Simulation summary

Compound	Space group	Method	Magnetic moment per atom [μB per atom]
lithium rhodium boride (Li2Rh3B2)	Pbam, no. 55	r²SCAN	0.00
Cs3As2Cl9	Pnma, no. 62	r2SCAN+rVV10	0.00